When CrB₂O₄ (C2/c) is calculated with r2SCAN+U, the average Cr Bader charge is 1.53 e, the average B Bader charge is 2.43 e and the average O Bader charge is -1.60 e. We ran r2SCAN on Rh₃GaAl₂ (P4/mmm) and found that its average Rh Bader charge is -1.61 e, its average Ga Bader charge is 0.65 e and its average Al Bader charge is 2.09 e.